First-principles data

| formula | symmetry | case | functional | calculated band gap [eV] |
|---|---|---|---|---|
| ZrTiSiGe | Pmmm | +3% uniaxial strain along [001], other dimensions held | DFT (PBE) | 0.00 |
| Co5Ru | P-3m1 | - | DFT (PBE) | 0.00 |